Calculated properties

reaction [Fe(C2H4NO2)(H2O)4]⁺ + C2H4NO2⁻ ⇌ [Fe(C2H4NO2)2(H2O)2] + 2 H2O in aqueous solution, ligand, in any protonation state: glycinate by ωB97M-V/C-PCM//B3LYP-D4 with no outer waters (remark: the same calculation in ωB97M-V/SMD missed its lab check) => binding constant expressed as log10 K at 25 °C 12.7
monoclinic gallium oxide, Au(Ga) defect, neutral defects on octahedrally coordinated Ga sites at 1×10²⁰ cm⁻³ by PBEsol (partly with r²SCAN force constants) + T-matrix and Boltzmann transport (remark: the same calculation in r2SCAN missed its lab check; the longest shear waves are probably too slow) => mean inverse phonon lifetime at 1 THz from the defect mass difference alone 0.38 ns⁻¹
Sc(acac)3 adsorbed on Al/Sc-terminated Al3Sc(111) precovered with 10.3 Sc per nm², 2.03 nm² cell, acac: acetylacetonate by rev-vdW-DF2 (remark: this method missed its lab check on clean surfaces; the surface itself rearranges; it may split as it lands) => adsorption energy E_ads (negative = bound) -11.58 eV
aqueous conversion of [Ge(C4H5O5)(OH)3] (tetrahedral, singlet, ligand bound by 1 alcohol O, protonated at carboxyl O ×2) to [Ge(C4H4O5)(OH)2(H2O)2] (octahedral, singlet, ligand bound by 1 alcohol O and 1 carboxyl O, protonated at carboxyl O), balanced by liquid water; ligand, in any protonation state: L-malate by PBE0-D3(BJ)/SMD//B3LYP-D4 with no outer waters (remark: not checked against measurements) => ΔG° at 25 °C 20.2 kJ/mol
In-Ga-Zn oxide (amorphous, 2:3:1 metal atomic ratio), Ga atom (with a share of the trapped electrons; neighbours O at 1.88, 1.90 and 2.02 Å; nearest metal Ga at 2.44 Å; 1.7 Å from the defect) at an O vacancy (charge 0; the missing O was bonded to 2 Ga and 1 Zn; nearest metals Ga at 1.6 Å, Ga at 1.7 Å, Zn at 2.7 Å, Ga at 3.4 Å and Zn at 3.5 Å) by r2SCAN (remark: such values missed their lab check; a learned potential made the glass) => quadrupole interaction constant C_Q of the ⁷¹Ga nucleus 28.6 MHz, asymmetry parameter η of the electric field gradient tensor 0.43
nickel monosilicide [No. 62], bound I–vacancy pair, with the vacancy on the Ni site,, I coordination: 5 Ni + 4 Si, one Si atom shifted from Si site to Ni site by r²SCAN+rVV10 on rescaled r²SCAN geometries (remark: not checked against measurements; the lowest interstitial has a host atom off its site, which may take a high barrier to reach; the small cell strains the interstitial, raising its energy) => vacancy trapping energy of interstitial iodine neglecting zero-point energy (positive when trapping is favorable) 2.27 eV, zero-point-corrected vacancy binding energy E_bind of interstitial I (ZPE from r2SCAN, positive when binding is favorable) 2.27 eV
one Mo adatom at the triangular-microfaceted B step of the Mg(0001) surface by transition-state theory on r²SCAN+rVV10 (remark: this method missed its lab check on barriers; the adatom is metastable, as it's lower once it enters or rearranges the surface; functionals disagree on its spin; only a scale, as the barrier is under 3 kT) => ledge-diffusion hop rate per path along the step bottom at 400 °C 8.6e+10 s⁻¹
the gas-phase protolysis Ta(N(CH3)2)5 + CH3OH → Ta(N(CH3)2)4(CH3O) + HN(CH3)2 by PW6B95-D3(BJ)//ωB97X-D3(BJ) (remark: the same calculation in ωB97M-V missed its lab check on transition metals' reaction enthalpies) => enthalpy of reaction at 298 K -56.8 kJ/mol